{"compound": "SnTi4C2Sb", "space_group": "#187", "method": "DFT (r2SCAN)", "g(EF) [per eV per atom]": 0.52}
{"compound": "Hf2TiNi2Pd2As4", "space_group": "Pm", "method": "DFT (r2SCAN)", "g(EF) [per eV per atom]": 0.10}
{"compound": "ZnRh2Ti3", "space_group": "#123", "method": "DFT (r2SCAN)", "g(EF) [per eV per atom]": 0.94}
{"compound": "Zn4Ni15Sc", "space_group": "#123", "method": "DFT (r2SCAN)", "g(EF) [per eV per atom]": 0.65}
{"compound": "V4Ti2As3N3", "space_group": "#15", "method": "DFT (r2SCAN)", "g(EF) [per eV per atom]": 0.42}
{"compound": "AlAu6Ca12", "space_group": "#204", "method": "DFT (r2SCAN)", "g(EF) [per eV per atom]": 0.75}
{"compound": "PtFe2Mo", "space_group": "#119", "method": "DFT (r2SCAN)", "g(EF) [per eV per atom]": 0.66}
{"compound": "NiFe3As8", "space_group": "#10", "method": "DFT (r2SCAN)", "g(EF) [per eV per atom]": 0.22}
{"compound": "PdIr3Si4", "space_group": "#6", "method": "DFT (r2SCAN)", "g(EF) [per eV per atom]": 0.19}
{"compound": "Bi2Rh2La", "space_group": "#129", "method": "DFT (r2SCAN)", "g(EF) [per eV per atom]": 0.58}
{"compound": "CuZrLa2", "space_group": "#65", "method": "DFT (r2SCAN)", "g(EF) [per eV per atom]": 0.93}
{"compound": "NiIrSn2", "space_group": "P-3m1", "method": "DFT (r2SCAN)", "g(EF) [per eV per atom]": 0.43}